{"formula": "Ir1 Mn1 Pt6", "sg": "I4/mmm", "xc": "SevenNet-l3i5 (machine-learned potential)", "G_VRH [GPa]": 76.92, "Young's modulus E in the Hill approximation [GPa]": 210.8, "highest Gamma-point phonon wavenumber of the calculated cell [cm-1]": 202.8, "polycrystalline Poisson's ratio ν (Hill average)": 0.370, "speed of sound (longitudinal, polycrystalline) [km s⁻¹]": 4.398, "transverse sound velocity v_t of the polycrystalline aggregate [km s⁻¹]": 1.998}
{"formula": "LaCrCl2F4", "sg": "I4/mmm", "case": "-1% biaxial strain in the (001) plane", "xc": "DFT-HSE06", "calculated band-gap energy [eV]": 4.20}